Computed values

crystal  symmetry  theory  remark  ΔEf [eV per atom]  observed
MnGa2S4  I-4  PET-OMat-S (machine-learned potential)  -  -0.68  -
ZnCuO2  #160  MACE-MPA-0 (machine-learned potential)  -  -1.05  -
Hg2SSe  #8  r²SCAN  doubtful  -0.21  -
InGaSeTe  Amm2  MACE-MPA-0 (machine-learned potential)  -  -0.41  -
Ca3BaO4  #12  PBE+D3(BJ)  doubtful: it includes the strain energy of another functional's geometry  -2.87  -
InSc3YN5  #160  MACE-MPA-0+D3(BJ) (machine-learned potential)  -  -1.58  -
HfSiO4  Cmmm  r²SCAN+rVV10  doubtful: it includes the strain energy of another functional's geometry  -3.29  HfSiO4 (hafnon (zircon structure), I41/amd): formation enthalpy -2050.6 kJ/mol (298 K, drop solution calorimetry)
CdCoO2  P4/mmm  revTPSS  not the ground state; doubtful: it includes the strain energy of another functional's geometry  -0.64  -